Computed values

Crystal	Symmetry	Theory	Result
K3SbS4	R3m	r2SCAN	energy of formation -1.07 eV/atom
SrZn2Al2	I4/mmm	r²SCAN with the coupling to phonons	Sommerfeld coefficient γ in r2SCAN 5.49 mJ/(mol K²)
LiInSe2	R-3m	r²SCAN+rVV10 with independent particles and r²SCAN+rVV10's gap	electronic permittivity by independent particles 7.89; spread of the onset of absorption between polarisations 0.06 eV
Cs2S3	Cmc21	r²SCAN+rVV10	static permittivity 6.9